DFT results

1. MoWO₆ (No. 99): PET-OMat-S (machine-learned potential) (remark: without LO-TO splitting) highest zone-center phonon 964 cm⁻¹
2. Pb2CGe (P3m1): optB86b-vdW formation energy 0.97 eV per atom
3. V₄Cr₂O₁₁ (No. 12): DFT-r2SCAN magnetic moment 0.59 μB per atom
4. Al₃Pd₅ (No. 55), +3% biaxial strain in the (010) plane: DFT-PBEsol volume 14.5 Å³ per atom
5. Pb₃Se₂Te (No. 12), C2/m order: DFT (LDA) volume 28.7 Å³ per atom
6. indium(I) iodide (InI) (No. 225): PBE0 calculated smallest direct gap 2.380 eV
7. titanium dioxide (TiO₂) (No. 152): DFT-PBE formation energy -2.99 eV per atom; vs lab value: TiO2 (phase not stated): formation enthalpy -944.7 kJ/mol (298 K)
8. AuAgKCsCl₆ (No. 216): r2SCAN+rVV10 volume 26.1 Å³ per atom
9. Al₂FeLa₃O₉ (No. 123), at 4 GPa: DFT (LDA) density of states within about 0.4 eV of the Fermi level 0.182 states/eV per atom, spin polarisation near the Fermi level -56.84 %
10. SnZrHf₂O₈ (No. 38): SevenNet-0 (machine-learned potential) volume 11.6 Å³ per atom
11. tetragonal BiOCl (P4/nmm), at 4 GPa: PBE+D3(BJ) lattice constant a 3.866 Å, lattice constant c 7.061 Å, density 8.198 g/cm³, mean distance to the nearest neighbour 2.546 Å, shortest distance from O to its first shell of neighbours 2.310 Å, longest distance from O to its first shell of neighbours 2.310 Å; vs lab value: BiOCl (P4/nmm) at ambient pressure: density 7.72 g/cm³ (288 K); BiOCl (PbFCl type, P4/nmm) at ambient pressure: a = 3.89, c = 7.36 Å
12. AlScN₂ (No. 156): DFT-PBE mean electronic relative permittivity 5.848